* Br6 Hg1 In1 Na1 [P312]: DFT-r2SCAN (remark: without LO-TO splitting) highest optical phonon frequency at Γ 176 1/cm
* Cd3 Se2 Te3 Zn2 [R3m]: DFT-HSE06 a 4.402 Å, unit cell dimension c 53.99 Å, ρ 5.547 g/cm³, mean NN distance 2.640 Å, shortest Se–X distance (X in the first shell) 2.469 Å, longest Se–X distance (X = first-shell neighbor) 2.683 Å
* Mo3 N4 Ta1 [P-3m1]: optB88-vdW E_form -0.92 eV atom⁻¹
* Ca1 Se7 Y4 [Cm]: DFT-PBEsol bulk elastic modulus 64 GPa
* AuIrS2 [R-3m]: vdW-DF3-opt1 (remark: doubtful: it includes the strain energy of another functional's geometry) E_form -0.42 eV atom⁻¹
* Cu2 In1 Rh1 [P4/mmm], +1.2% uniaxial strain along [001]: DFT-r2SCAN a 3.782 Å, unit cell dimension c 3.983 Å, ρ 10.05 g/cm³, mean NN distance 2.675 Å, shortest Cu–X distance (X in the first shell) 2.675 Å, longest Cu–X distance (X = first-shell neighbor) 2.746 Å
* Ag1 Cd1 Cl3 [P-31m]: DFT (LDA) calculated bandgap 2.11 eV
* Cu1 Ga1 Y2 [P4/mmm]: DFT-HSE06 electronic density of states near the Fermi level (within about 0.2 eV) 0.551 states/eV per atom, mean magnitude of the group velocity on the Fermi surface 4.350 10⁵ m/s